compound	space group	theory	enthalpy of formation [eV per atom]
Bi2TeO6	P21/c	r2SCANh	-1.23
Fe2GeO5	Pnnm	r2SCAN+U	-1.76
Co3In2O8	C2/m	DFT (r2SCAN)	-1.47
MgZn7O8	P3m1	hybrid DFT (HSE06)	-1.69
Sr3Cr2O8	R-3m	DFT (r2SCAN)	-2.71
SiSeS	P21/c	optB86b-vdW	-0.53
YAl3O6	C2/c	DFT (r2SCAN)	-3.45
Sc12Co5Al	Immm	DFT (PBEsol)	-0.31
ZrSn7O16	Immm	hybrid DFT (HSE06)	-1.91
BeIn2S4	I-42m	r2SCAN+rVV10	-0.88
Zr2TaTe6	C2/m	vdW-DF3-opt2	-0.69
titanium diantimonide (TiSb2)	I4/mcm	DFT (r2SCAN)	-0.41
MgTi2O4	R3m	DFT (r2SCAN)	-3.10
YPd4AuAl2	I4/mmm	DFT (r2SCAN)	-0.92
Ta4C2N	R-3m	DFT (r2SCAN)	-0.82
Mg3SeS2	Cc	r2SCAN+rVV10	-1.58